First-principles data

According to HSE06 on r2SCAN geometries, an O atom (bonded to 1 In and 4 Zn; 1.79 Å from the defect) at an O vacancy holding two H (charge +2; as one H on metal and a hydroxyl; the missing O was bonded to 2 In and 2 Zn; nearest metals Zn at 1.8 Å, In at 2.4 Å, In at 2.4 Å, Zn at 2.8 Å and Zn at 3.6 Å) in In-Zn-O in the amorphous phase (In:Zn at. ratio 1:5) (remark: such values missed their lab check; a learned potential made the glass; the sign means little, as η is near 1) has a ¹⁷O NMR quadrupolar coupling parameter C_Q of -2.56 MHz. According to LAK on r2SCAN geometries, an O atom (bonded to 3 In; to 3 In and 1 Zn without the defect; 2.62 Å from the defect) at an O vacancy (charge 0; the missing O was bonded to 4 In; nearest metals In at 1.4 Å, In at 2.0 Å, In at 2.4 Å, In at 2.8 Å and Zn at 3.7 Å) in In-Zn-O in the amorphous phase (In:Zn at. ratio 2:1) (remark: such values missed their lab check; a learned potential made the glass) has a ¹⁷O NMR quadrupolar coupling parameter C_Q of 4.15 MHz. According to r2SCAN meta-GGA, an O atom (bonded to 2 Ga and 1 Zn; 3.45 Å from the defect) at an O vacancy with one H 4.0 Å away (charge -1; as H on metal; the missing O was bonded to 1 Ga and 2 Zn; the metals nearest to the vacant site are Zn at 1.4 Å, Zn at 1.7 Å, Ga at 2.1 Å, Ga at 3.1 Å and Zn at 3.2 Å) in amorphous Ga-Zn oxide (Ga:Zn = 1:2) (remark: such values missed their lab check; a learned potential made the glass; metals trap two of the electrons, and in HSE06 such forms are almost never as stable as charge +1) has a ¹⁷O NMR quadrupolar coupling parameter C_Q of 5.32 MHz and an asymmetry η_Q of the quadrupole coupling tensor of 0.56. According to HSE06 on r2SCAN geometries, an O atom (bonded to 4 In; 2.59 Å from the defect) at an O vacancy holding one H (charge +1; as H on metal; the missing O was bonded to 4 In; nearest metals In at 2.3 Å, In at 2.4 Å, In at 2.5 Å, In at 2.5 Å and In at 3.0 Å) in amorphous In2O3 (remark: such values missed their lab check; a learned potential made the glass) has a ¹⁷O NMR quadrupolar coupling parameter C_Q of -3.36 MHz. At the r2SCAN meta-GGA level, an O atom (bonded to 3 Zn; 3.97 Å from the defect) at an O vacancy holding two H (charge +2; as one H on metal and a hydroxyl; the missing O was bonded to 2 Ga and 1 Zn; nearest metals Ga at 1.7 Å, Zn at 2.0 Å, Ga at 2.9 Å, Zn at 3.0 Å and Ga at 3.3 Å) in Ga-Zn-O in the amorphous phase (Ga:Zn at. ratio 1:5) (remark: such values missed their lab check; a learned potential made the glass) shows a ¹⁷O NMR quadrupolar coupling parameter C_Q of 4.85 MHz and an asymmetry η_Q of the quadrupole coupling tensor of 0.23. At the LAK on r2SCAN geometries level, an O atom (bonded to 3 In and 1 Ga; 2.83 Å from the defect) at an O vacancy (charge 0; the missing O was bonded to 2 Ga; nearest metals Ga at 1.7 Å, Ga at 1.7 Å, Zn at 2.7 Å, Ga at 2.9 Å and Zn at 3.1 Å) in amorphous In-Ga-Zn oxide (In:Ga:Zn = 1:4:1) (remark: such values missed their lab check; a learned potential made the glass) shows a ¹⁷O NMR quadrupolar coupling parameter C_Q of 2.13 MHz. According to LAK on r2SCAN geometries, an O atom (bonded to 2 Ga and 1 Zn; 3.17 Å from the defect) (the lower in coupling of 2 such) at an O vacancy (charge +2; the missing O was bonded to 2 Ga and 1 Zn; nearest metals Ga at 1.9 Å, Zn at 2.0 Å, Ga at 2.7 Å, Ga at 3.3 Å and Zn at 3.4 Å) in Ga-Zn-O in the amorphous phase (Ga:Zn at. ratio 1:1) (remark: such values missed their lab check; a learned potential made the glass) has a ¹⁷O NMR quadrupolar coupling parameter C_Q of 4.84 MHz. According to r2SCAN meta-GGA, an O atom (bonded to 3 In and 1 Ga; 3.47 Å from the defect) at an O vacancy with one H 2.6 Å away (charge -1; as H on metal; the missing O was bonded to 3 In; the metals nearest to the vacant site are In at 1.7 Å, In at 1.8 Å, In at 2.3 Å, In at 3.1 Å and Ga at 3.4 Å) in amorphous InGaZnO_x (In/Ga/Zn molar ratio 2/1/1) (remark: such values missed their lab check; a learned potential made the glass; it may ionize in a larger cell; metals trap two of the electrons, and in HSE06 such forms are almost never as stable as charge +1) has a ¹⁷O NMR quadrupolar coupling parameter C_Q of -1.33 MHz and an asymmetry η_Q of the quadrupole coupling tensor of 0.15.